At the DFT-PBEsol level, rhombohedral Ca2ScNbO6 [#148] (on the lattice of Sr2ScNbO6) shows a lowest ω_opt(Γ) (< 0 if imaginary) of -43.67 cm⁻¹.

According to PET-OMat-S+D3(BJ) (machine-learned potential), monoclinic C2H6Zn [#14] (at 0.5 GPa) has a lowest ω_opt(Γ) (< 0 if imaginary) of 66.89 cm⁻¹.

According to MACE-MPA-0 (machine-learned potential), trigonal PdNi2InSb [#156] (at 5 GPa) has a lowest ω_opt(Γ) (< 0 if imaginary) of 76.61 cm⁻¹.

At the DFT (r2SCAN) level, ScIrGa2 [Cmcm] (at 6 GPa) shows a lowest ω_opt(Γ) (< 0 if imaginary) of 62.88 cm⁻¹.

At the SevenNet-0+D3(BJ) (machine-learned potential) level, monoclinic Cd2Zn4SOTe4 [#5] shows a lowest ω_opt(Γ) (< 0 if imaginary) of 27.53 cm⁻¹.

At the DFT (r2SCAN) level, monoclinic ordered Hg0.25Zn0.5Cd0.25S0.25Se0.75 [#8] (+0.75% biaxial strain in the (001) plane) shows a lowest ω_opt(Γ) (< 0 if imaginary) of 26.13 cm⁻¹.

At the DFT (r2SCAN) level, YCu3P [I4mm] shows a lowest ω_opt(Γ) (< 0 if imaginary) of 118.7 cm⁻¹.

At the DFT-PBEsol level, tetragonal MgSrZnN2 [#107] shows a lowest ω_opt(Γ) (< 0 if imaginary) of -183.1 cm⁻¹.

At the DFT (r2SCAN) level, cubic Mg3GaN [#221] shows a lowest ω_opt(Γ) (< 0 if imaginary) of 162.3 cm⁻¹, a λ of 0.325 and an electronic mean free path at room temperature of 12.87 nm.

According to DFT (r2SCAN), rhombohedral La4Zn3Ga [#166] has a lowest ω_opt(Γ) (< 0 if imaginary) of 61.27 cm⁻¹.

According to DFT-PBEsol, tetragonal NbRuNiAl [#99] has a lowest ω_opt(Γ) (< 0 if imaginary) of 144.8 cm⁻¹.

According to vdW-DF-cx, orthorhombic MoPt2 [#71] (+1.6% biaxial strain in the (100) plane) has a lowest ω_opt(Γ) (< 0 if imaginary) of 102.4 cm⁻¹.

According to hybrid DFT (HSE06), HfNbO4 [I41md] (remark: doubtful: the run may have ended in a false, metastable or unconverged electronic or spin state) has a lowest ω_opt(Γ) (< 0 if imaginary) of 45.35 cm⁻¹.

According to MACE-MPA-0 (machine-learned potential), tetragonal copper(II) phosphide (Cu3P2) [#115] has a lowest ω_opt(Γ) (< 0 if imaginary) of 49.06 cm⁻¹.

At the DFT (r2SCAN) level, tetragonal BaAgGa3 [#107] (+2.4% biaxial strain in the (001) plane) shows a lowest ω_opt(Γ) (< 0 if imaginary) of 60.29 cm⁻¹.

According to DFT-PBEsol, hexagonal TiCuGe [#189] has a lowest ω_opt(Γ) (< 0 if imaginary) of 120.1 cm⁻¹.